Simulation summary

r²SCAN+rVV10 run on PtAu2Sn4 (R-3m) finished: shear elastic modulus = 11 GPa, Young's modulus = 30 GPa
r²SCAN+rVV10 run on LaTe3 (Cmcm) finished: shear elastic modulus = 24 GPa, Young's modulus = 61 GPa
r²SCAN run on Zr2As3Se (P4mm) finished: shear elastic modulus = 63 GPa, Young's modulus = 160 GPa
r²SCAN run on Cu4CdSi2S7 (Cc) finished: shear elastic modulus = 33 GPa, Young's modulus = 88 GPa
r²SCAN run on TiCuIn (P63/mmc) finished: shear elastic modulus = 56 GPa, Young's modulus = 143 GPa
r²SCAN+rVV10 run on Zn5SeS4 (I-4) finished: shear elastic modulus = 34 GPa, Young's modulus = 89 GPa
GGA-PBEsol run on La3ZrO (Pm-3m) finished: shear elastic modulus = 34 GPa, Young's modulus = 87 GPa
r²SCAN run on Co5Ru11 (P4/mmm) finished: shear elastic modulus = 165 GPa, Young's modulus = 413 GPa